First-principles data

Ca2AlGaSn2H2 in P3m1 by SG4 (remark: doubtful: it includes the strain energy of another functional's geometry) => formation energy from the elements -0.39 eV/atom
Ti7Sn in I4/mmm by MACE-MPA-0 (machine-learned potential) => compression modulus 102 GPa
CuAgSn in R-3m by vdW-DF2 (remark: doubtful: it includes the strain energy of another functional's geometry) => formation energy from the elements 0.32 eV/atom
Tl2HCl in P4/mmm by r2SCAN (remark: without LO-TO splitting) => ω_max(Γ) 122 1/cm
spinel ZnGa2O4 in Fd-3m, +0.8% uniaxial strain along [001] by PBEsol => volume 10.4 A^3/atom
Cu7Cd in Fm-3m, -0.75% strain applied along the [001] axis by r2SCAN => average DOS within approximately ±0.2 eV of the Fermi level 0.299 states/eV per atom, strain energy Es 0.156 meV/atom, uniaxial stress σ (positive in tension) -0.476 GPa
TaGeW2Si2 in Amm2, same cell size and shape as HfGeW2Si2 by HSE06 => calculated band gap 0.00 eV
TaWMoS6 in Cm, (001) in-plane biaxial strain of +2%, no out-of-plane cell relaxation by rev-vdW-DF2 => average DOS within approximately ±0.2 eV of the Fermi level 0.321 states/eV per atom, strain energy Es 5.790 meV/atom, mean in-plane normal stress in the tension-positive convention 2.636 GPa
CO in Pnma, external pressure of 0.5 GPa by rev-vdW-DF2 => volume 18.7 A^3/atom
CaTlO6I in P312 by HSE06 => calculated minimum direct band gap 3.496 eV, arithmetic mean of the Voigt and Reuss shear moduli 40.31 GPa, isotropic Young's modulus in the Voigt–Reuss–Hill (VRH) scheme 105.5 GPa, stiffness matrix element C11 201.2 GPa, stiffness matrix element C12 114.0 GPa, stiffness matrix element C13 46.19 GPa
GaAlN2 in Cm by r2SCAN => volume 10.9 A^3/atom
Fe7Ni2 in P-3m1, +3.6% biaxial strain in the (0001) plane by rVV10 => volume 12.4 A^3/atom
CuZrN2 in P3m1 by HSE06 => compression modulus 185 GPa
SrGeOSe2 in P212121 by r2SCAN => volume 24.9 A^3/atom
Hg7Al in Fm-3m by WC => calculated band gap 0.00 eV
LaSc4Ga5 in P4/mmm by AM05 => average DOS within approximately ±0.2 eV of the Fermi level 0.485 states/eV per atom